At the rev-vdW-DF2 level, an adlayer of EtCp on Rh(100) (in-plane cell area 1.82 nm²) (remark: a forced packing, past saturation) shows a work function (3.9 per nm²) of 3.70 eV and a mean Bader charge per adsorbate (3.9 per nm²) of -0.30 e.
At the PBEsol on rescaled r2SCAN geometries level, an unsupported (100) film with a thickness of 1.41 nm, made of trimolybdenum silicide (Pm-3n) (11-atomic-layer film, mixed Mo–Si termination at each surface) (remark: this method missed its lab check on elements' work functions) shows a work function of 4.71 eV.
At the DFT-r2SCAN level, an unsupported (110) film with a thickness of 1.01 nm, made of triniobium aluminide (Pm-3n) (11-atomic-layer slab, Nb-terminated on both sides, unrelaxed spacing of 0.92 Å to the subsurface Al layer) (remark: this method missed its lab check on elements' work functions; magnetic here, unlike the bulk, perhaps spuriously) shows a work function of 3.50 eV.
According to PBEsol on rescaled r2SCAN geometries, an isolated [111] nanowire with a diameter of 0.43 nm, made of hafnium nitride (Fm-3m) (Hf₅N₅ per period, 10 atoms in total) (remark: this method missed its lab check on elements' work functions; counted from a Fermi level inside its gap) has a work function of 3.13 eV.
According to PBEsol on rescaled r2SCAN geometries, an unsupported (001) film with a thickness of 0.73 nm, made of zirconium disilicide (Cmcm) (4-atomic-layer-thick film) (remark: this method missed its lab check on elements' work functions) has a work function of 4.39 eV.
According to r2SCAN+rVV10, the clean Au(100) surface after uptake of 5.9 Cl atoms/nm² (surface area of 1.34 nm² per cell) (remark: this method missed its lab check on level shifts) has a work function of 6.32 eV and a change in work function from the unmodified surface of 1.19 eV.
At the rev-vdW-DF2 level, N(CH₃)₃ on RuAl(110) with mixed Al/Ru termination (in-plane cell area 1.01 nm²) (remark: at best metastable in rev-vdW-DF2) shows a work function (3.0 per nm²) of 2.89 eV, a mean Bader charge per adsorbate (3.0 per nm²) of -0.01 e, a work function (3.9 per nm²) of 2.50 eV and a mean Bader charge per adsorbate (3.9 per nm²) of -0.04 e.
According to RPBE on rescaled r2SCAN geometries, an isolated [110] nanowire with a diameter of 0.45 nm, made of ScAl (Pm-3m) (Al₂Sc₂ per period, 4 atoms in total) (remark: this method missed its lab check on elements' work functions; counted from a Fermi level inside its gap) has a work function of 3.29 eV.
At the DFT-r2SCAN level, a free-standing 0.62 nm diameter [110] nanowire of Al2Sc (Fd-3m) (9 atoms per repeat, as Al6Sc3) (remark: this method missed its lab check on elements' work functions; magnetic here, unlike the bulk, perhaps spuriously; counted from a Fermi level inside its gap) shows a work function of 3.52 eV.
According to rev-vdW-DF2//r2SCAN+rVV10, the clean Ir(111) surface after uptake of 11.8 H atoms/nm² (surface area of 0.76 nm² per cell) (remark: r2SCAN+rVV10 missed its lab check on level shifts) has a work function of 5.59 eV and a change in work function from the unmodified surface of -0.18 eV.
At the DFT-r2SCAN level, a free-standing 0.87 nm thick (111) film of TiSi2 (Fddd) (with a the shortest axis and c the longest, 14 atomic layers, both faces Si-terminated and cut 0.28 Å above the next Si layer, with 4.4 Cl atoms/nm² adsorbed in an ordered layer on the top face) (remark: this method missed its lab check on elements' work functions) shows a work function (mean of the top and bottom faces) of 4.94 eV.
At the PBEsol on rescaled r2SCAN geometries level, a free-standing 2.14 nm thick (001) film of Ru2Al3 (I4/mmm) (15 atomic layers, both faces Al-terminated and cut 1.26 Å above the next Ru layer) (remark: this method missed its lab check on elements' work functions) shows a work function of 3.35 eV.